HSE06-D3(BJ)//r2SCAN+rVV10 with a ωB97M-V cluster correction run on (101)-oriented alpha-cristobalite SiO2 with a silanol number of 4.9 OH/nm2 (all single silanols), reaction O-InMe2* + H → O-InMe* + CH4 (ligand's removal by a hydrogen atom; following O-H* + InMe3 → O-InMe2* + CH4; the grafted In is bonded to one O and one OH of the surface), cell area 1.63 nm² (remark: not checked against measurements; an electron probably moves, or a bond changes, on adsorption; the surface has already gained unpaired spins) finished: binding energy of the reactant to the surface (negative if bound) = -0.25 eV
HSE06-D3(BJ)//r2SCAN+rVV10 with a ωB97M-V cluster correction run on H-terminated Si(110) (one H per surface Si atom), etch step (*Si)Si(OH)3 + HF(g) → *SiH + SiF(OH)3(g) (HF breaking the last Si-Si back bond; once the site has reacted with 2 H2O), cell area 1.25 nm² (remark: not checked against measurements) finished: adsorption energy ΔE_ads of the unreacted species (more negative = more strongly bound) = -0.46 eV
r2SCAN+rVV10 run on Ge(110) with one F on each top Ge atom, etch step (*Ge)(*GeF)2GeF + NH3(g) → (*Ge)(*GeF)2Ge(NH2) + HF(g) (NH3 replacing F), 1.36 nm² supercell (remark: not checked against measurements) finished: adsorption energy E_ads prior to reaction, with negative values for exothermic adsorption = -0.99 eV, reaction energy from the separated reactants to the separated products = 0.17 eV, lowest reaction energy found among the sites, separated reactants to separated products = 0.09 eV, ΔE_rxn (separated reactants → adsorbed products, before desorption) = -0.33 eV, product desorption energy = 0.51 eV